Simulation summary

At the GGA-PBE level, a (001)-cut slab of YSb (thickness ≈ 9 Å, Sc substituted for the outermost Y) shows a work function φ of 4.3 eV. At the GGA-PBEsol level, Ge2BiSbTe5 [#8] shows a lowest optical phonon frequency at Γ (imaginary shown as negative) of -44.47 cm-1. At the revPBE level, the Cl_S defect in Li3NbS4 [#215] (substituted fraction x = 1/16) shows a net magnetic moment of the simulation cell (spin only) of 1 Bohr magnetons and a highest spin moment of any atom of 0.659 Bohr magnetons. At the PET-MAD-S 1.6 (machine-learned potential) level, MgZnHF3 [#63] (remark: without LO-TO splitting) shows a maximum zone-center phonon frequency (no LO-TO splitting) of 1625 cm-1.